Calculated properties

formula, system, theory, remark, result
atomic N adsorbed on Al-terminated NiAl(100), -, rev-vdW-DF2, -, net Bader charge on the adsorbate -2.29 e; work function change on adsorption (one adsorbate per 1.0 nm²) -0.09 eV; highest harmonic wavenumber of the adsorbate 411 cm-1
O3 on hydroxylated MgO(111) bearing 13.1 bridging OH groups per nm², 1.09 intact molecules per nm², r²SCAN+rVV10, "the gap nearly closes, so it's sensitive to the cell and method", net Bader charge on the adsorbate -0.45 e; vacuum level shift on adsorption 1.68 eV; magnitude of the adsorbate's Hirshfeld spin moment 0.47 μB